Computed values

At the r2SCAN level, a Si vacancy with added H near the interface of nitrided SiO2 on 4H-SiC(11-20) (2.2 Å into the 4H-SiC from interface 1) (remark: one site in one model; the defect moves or rebonds away from this site; the passivant doesn't stay bonded at the defect; its rebonding leaves an atom further out short of a bond; its depth differs with its charge; not checked against measurements) shows a binding energy of H (positive for bound) referenced to the H interstitial 6.8 Å deep in 4H-SiC, E_F at the valence-band maximum of 4H-SiC of 1.49 eV.
According to ωB97M-V//ωB97X-D3(BJ), the gas-phase reaction Si(CH3)3(N(CH3)2) + GeH4 → SiH(CH3)3 + GeH3N(CH3)2 (remark: not checked against measurements) has an enthalpy of activation at 298 K (singlet pathway, from separated reactants) of 164.9 kJ mol⁻¹.
According to r2SCAN, a Ga atom (bonded to 4 O at 1.80 to 1.86 Å) in amorphous Ga2O3 (defect-free, quenched sample 8) (remark: such values missed their lab check; a learned potential made the glass) has a ⁷¹Ga quadrupolar coupling constant C_Q of -19.6 MHz and a quadrupole asymmetry parameter η of 0.75.
At the r2SCAN level, an O atom (bonded to 3 In and 1 Zn; 2.87 Å from the defect) at interstitial H (charge -1; as a hydroxyl; nearest metals In at 2.6 Å, In at 2.7 Å, In at 2.7 Å, In at 2.8 Å and In at 2.9 Å) in non-crystalline In–Ga–Zn oxide with [In]:[Ga]:[Zn] = 2:3:1 (remark: not checked against measurements; a learned potential made the glass; it may ionize in a larger cell; metals trap two of the electrons, and in HSE06 such forms are almost never as stable as charge +1; includes a lasting rearrangement of the glass; without the cell's charged background, about 0.2 eV higher per unit of positive charge; with the core hole its sign may differ) shows an initial-state O 1s core-level shift (CLS) from the mean O binding energy in the defect-free film of 0.19 eV and a change in the atom's initial-state O 1s binding energy on introducing the defect of 0.13 eV.
According to binary-encounter-Bethe (BEB) theory on G0W0 levels//ωB97X-D3(BJ), gaseous GeH(OH) (name: hydrido(hydroxo)germanium) (remark: not checked against measurements) has an electron kinetic energy at the ionisation cross-section peak (E_peak) of 68 eV.
At the LC-ωPBE-D3(BJ)/SMD//B3LYP-D4 level, the oxalic-acid wet-etch step cleaving the Hf-O bond of Hf(OH)3-OHf(OH)3, a cluster representing HfO2, in water (3 further explicit waters, etchant at 1 mol/L, a path on which the metal first binds the new group) (remark: this method missed its lab check; the change with temperature is unreliable; the metal has fewer neighbors than in many solids, so may react far more easily than its film; the metal may hold too few waters; ωB97M-V's barriers on metals are below measured ones; forms with a further bridge, which can be much lower, were left out) shows a log10 of the Eyring rate constant per bond (s⁻¹) at 80 °C and 1 M etchant of 4.7.
At the r2SCAN level, interfacial Mg in the Ru(0001)/N-TiN(111) coincidence interface (N-terminated TiN) (one solute atom per 1.01 nm², matched at 16:13 surface cells, rotated by 13.9°, TiN strained by 0.3% and 0.3%) (remark: this method missed its lab check; an idealized interface, with no sites tried inside the TiN) shows an effect of solute on work of separation, per solute atom, Rice-Wang (positive = cohesion-enhancing, negative = embrittling), Ru-side fracture surface carrying the solute of 0.46 eV and a W_sep(segregated) − W_sep(clean), solute on the Ru free surface of 0.07 J/m2.
At the rev-vdW-DF2 level, the band of the symmetric Si-Cl stretch of Cl bonded to Si (the 2nd highest in wavenumber of 3 such; one mode per cell) at the reacting site after the step O-H* + Si2Cl6 → O-Si(SiCl3)Cl2* + HCl (SiCl3 = trichlorosilyl) on amorphous InGaZnO4 surface model (OH coverage = 6.9 nm⁻²) (1.2 nm² cell) (remark: not checked against measurements; one small patch, and a learned potential made the glass; the product may have lower forms) shows an infrared intensity I_⊥ (per cell, field perpendicular to the surface plane) of 15 km/mol.
According to HSE06, a Sn–vacancy defect pair (Sn_{Ge}–V_{Si}) in zincblende Si0.5Ge0.5 (an ordered alloy, in its lowest form at each charge) (remark: the spin is unsure; not checked against measurements) has a defect relaxation volume for q = 0 of -10.0 Å³, a slope of the defect formation energy versus biaxial strain in the (001) plane (tensile positive) for charge state 0 of 69 meV/%, a strain derivative of the defect formation energy for uniaxial stress along [110] (tensile strain positive), charge state 0, minimum over defect orientations of -22 meV/% and a dE_f/dε for uniaxial stress ∥ [110] (ε > 0 in tension, q = 0, max. over orientations) of 88 meV/%.
At the HISS level, a Sb–C defect pair (Sb_{Si}–C_{i}) in Si-I (net spin 0 μB at charge +1 and 1 μB at charge 0) (remark: such values missed their lab check) shows an E_rel (q = +1, from the q = 0 geometry) of 0.20 eV, a S_HR in charge state +1, from the geometry of charge state 0 of 8.8, an effective phonon frequency ħΩ for charge state +1 in the +1/0 configuration coordinate diagram of 23 meV, an E_rel (q = 0, from the q = +1 geometry) of 0.11 eV, a S_HR in charge state 0, from the geometry of charge state +1 of 5.2 and an effective phonon frequency ħΩ for charge state 0 in the +1/0 configuration coordinate diagram of 22 meV.
According to a mean-field microkinetic model on rev-vdW-DF2 (worse than guessing on published processes), thermal ALD of Cu on Cu(111) from [Cu(Me-amd)]2, then (CH3)3CNH2 (doses: 10 Pa for 2 s then 100 Pa for 10 s, with 5 s purges, Me-amd: N,N'-dimethylacetamidinate) (remark: this model missed its lab check; the precursor already loosens a ligand as it lands; the model has no sink for the precursor's carbon, so any that stays limits growth; no growth of Cu; that may be false, as this functional puts deposition too far uphill) has a net growth per cycle (GPC) of Cu at 100 °C of 0.077 atoms/nm².
At the HSE06 level, Cu on Y's site in cubic Y2O3 (Ia-3) (charge +2, spin 1, on the Y site with 6 O at a mean 2.28 Å, about C1 symmetry, nucleus: O with 1 Cu at 1.88 Å and 3 Y at 2.29 to 2.40 Å, 3.05 Å from the atom with the most spin) (remark: a lower, rearranged state exists) shows an isotropic part of the ¹⁷O hyperfine tensor of -1.13 MHz, a ¹⁷O dipolar hyperfine coupling T (A∥ = a_iso + 2T) of -2.12 MHz, an oxygen-17 quadrupole coupling constant (QCC) of -7.09 MHz, a η of 0.24, a local spin population from Voronoi analysis of 0.022 electrons and a l = 1 component of the spin population in the atom's PAW sphere of 0.020 electrons.
At the LDA level, Eu-substituted polar orthorhombic HfO2 with Eu on 18.8% of cation sites and 4.69% of the O sites vacant to compensate it (stress-free, one quasi-random Hf26Eu6O61 cell, single domain, axis 1 the long one and 3 along the polarization as counted from fluorite) (remark: not checked against measurements; the polar phase is strongly distorted; a more distorted form of the stress-free polar phase is lower) shows an elastic stiffness C11 of 351 GPa, an elastic stiffness C22 of 378 GPa, an elastic stiffness C33 of 365 GPa, an elastic stiffness C23 of 132 GPa, an elastic stiffness C13 of 120 GPa and an elastic stiffness C12 of 147 GPa.
At the r2SCAN+rVV10 level, a t-Hf0.5Zr0.5O2 (100) slab in vacuum (P42/nmc, 12 cation layers) (indexed on a 3.6 × 3.6 × 5.2 Å cell, Hf and Zr in alternate planes, bare) (remark: not checked against measurements) shows a mean cation–anion bond length in cation layer 1 (numbered from the surface, average of the two faces) of 2.108 angstrom, a mean cation–anion bond length in cation layer 2 (numbered from the surface, average of the two faces) of 2.137 angstrom, a mean cation–anion bond length in cation layer 3 (numbered from the surface, average of the two faces) of 2.111 angstrom, a mean cation–anion bond length in cation layer 4 (numbered from the surface, average of the two faces) of 2.138 angstrom, a mean cation–anion bond length in cation layer 5 (numbered from the surface, average of the two faces) of 2.127 angstrom and a mean cation–anion bond length in cation layer 6 (numbered from the surface, average of the two faces) of 2.139 angstrom.
At the HSE06 level, a Cd–Ga defect pair (Cd_{Ga}–Ga_{i}) in wurtzite GaN (P63mc) (charge +1, spin 1/2, about Cs symmetry, nucleus: N with 4 Ga at 1.94 to 1.95 Å, 5.01 Å from the atom with the most spin, mean of 2 alike) (remark: this charge is never the stable one) shows a ¹⁴N A-tensor eigenvalue of smallest magnitude of 3.76 MHz, a nitrogen-14 hyperfine interaction tensor eigenvalue with the middle absolute value of 3.76 MHz, an A(¹⁴N) principal value (largest in magnitude) of 4.97 MHz and a part of the ¹⁴N hyperfine constant a_iso due to core-electron spin polarization of -0.32 MHz.
At the transition-state theory with Eckart tunneling on PW6B95-D3(BJ)//ωB97X-D3(BJ) level, the gas-phase insertion NbH3Cp2 + SiCl2 → NbH2(SiHCl2)Cp2 (remark: the same calculation in ωB97M-V missed its lab check on rates; overstated, as the saddle lies below the reactants; may be far slower at low pressure) shows a log10 of the high-pressure-limit rate constant (cm³ molecule⁻¹ s⁻¹) at 100 °C of -9.6, a log10 of the high-pressure-limit rate constant (cm³ molecule⁻¹ s⁻¹) at 200 °C of -9.8, a log10 of the high-pressure-limit rate constant (cm³ molecule⁻¹ s⁻¹) at 300 °C of -10.5 and a log10 of the high-pressure-limit rate constant (cm³ molecule⁻¹ s⁻¹) at 400 °C of -11.2.
At the RPBE//r2SCAN+rVV10 level, Br/InP(110) with 4.1 Br atoms nm⁻² adsorbed on the originally clean surface (1.47 nm² cell) (remark: a rebuilt layer, which a real surface needn't reach; r2SCAN+rVV10 missed its lab check on level shifts) shows a vacuum level shift relative to the unmodified surface, referenced to the electrostatic potential deep in the slab of 1.00 eV.
At the HSE06 on r2SCAN geometries level, an O atom (bonded to 3 Ga; to 2 Ga without the defect; 2.45 Å from the defect) at interstitial H (charge -1; as H on metal; nearest metals Ga at 1.6 Å, Ga at 2.3 Å, Ga at 2.4 Å, Ga at 2.9 Å and In at 3.2 Å) in amorphous In-Ga-O with In:Ga = 1:5 (remark: such values missed their lab check; a learned potential made the glass; usually not the lowest form at this charge) shows a ¹⁷O quadrupole coupling constant (C_Q) of 6.24 MHz.
According to PBE0-D3(BJ)/SMD//B3LYP-D4 with no outer waters, the aqueous conversion of [Ti(NO3)(H2O)5]²⁺ (pentagonal bipyramidal, doublet, ligand bound by 2 O) to [Ti(NO3)(H2O)7]²⁺ (square antiprismatic, doublet, ligand bound by 1 O) (balanced by liquid water; ligand, in any protonation state: nitrate) (remark: not checked against measurements) has a ΔG° at 25 °C of 49.2 kJ mol⁻¹.
According to r2SCAN, Ba on Hf's site next to Si on Hf's site in monoclinic HfO2 (P21/c) (in its lowest form at each charge) (remark: not checked against measurements) has a minimum principal component of the elastic dipole tensor, charge state -2, Fermi level at the valence band maximum (positive for expansion) of 1.2 eV, a middle eigenvalue of the elastic dipole tensor, charge state -2, E_F at the valence band maximum (positive for lattice expansion) of 12.1 eV and a largest principal value of the elastic dipole tensor in charge state -2 with the Fermi level at the VBM (positive for lattice expansion) of 32.1 eV.
According to TASK, oxygen vacancy near the a-ZrO2/a-Al2O3 interface (0.6 Å into the amorphous ZrO2 from interface 1, at a site bonded to 3 Zr) (remark: one site in one model; shallow levels aren't counted; a lower structure may be missing) has a lowest-formation-energy charge state with the Fermi level at the valence band edge of amorphous ZrO2 of 2 e and a defect charge state with the Fermi level at the conduction band edge of amorphous ZrO2 of 0.00 e.
According to rev-vdW-DF2, the reaction HI* → H* + I* on Si-terminated MnP-type RhSi(011) (axes b < a < c) precovered with 8.8 I per nm² (1.58 nm² cell) (remark: this method missed its lab check on clean surfaces' barriers; the layer rearranges into a higher form than its reference, and a lower one may exist; the barrier may be too high, as the path starts above the reactants' lowest state; the barrier may be too low, as DFT didn't follow the whole path) has an E_a,rev (from separately adsorbed products) of 1.00 eV.
According to LAK on r2SCAN geometries, Zn2SnO4 (P4122) with 25% of the Sn sites occupied by Ti (3.1×10²¹ cm⁻³) (periodic array of neutral dopants, at the undoped r2SCAN lattice, no spin-orbit coupling) (remark: not checked against measurements) has an energy shift upon doping of the lowest component of the split valence band maximum of -0.008 eV, a spectral weight of the lowest sublevel of the split valence band edge of 67 %, a doping-induced shift of the second-lowest sublevel of the split valence band edge of 0.039 eV and a SW of the 2nd-lowest VBM sublevel of 29 %.
According to r2SCAN, an unsupported 0.57-nm-thick nanosheet with (001) faces, made of tetragonal tantalum phosphide (TaP) (I41md) (4 atomic layers, unlike faces with the top one Ta-terminated, with 9 Cl atoms/nm² adsorbed in an ordered layer on the top face) has an optimized spacing between layers 1 and 2, counted from the top surface of 0.970 angstrom, an optimized spacing between layers 2 and 3, counted from the top surface of 1.890 angstrom and an optimized spacing between layers 3 and 4, counted from the top surface of 0.984 angstrom.